Calculated properties

When Mn2Ti3W(PO4)6 (space group R3) is calculated with r²SCAN+U, the volume per atom is 12.6 A^3/atom.

When SrIrPdSi2 (space group I-4m2) is calculated with r2SCAN, the volume per atom is 18.1 A^3/atom.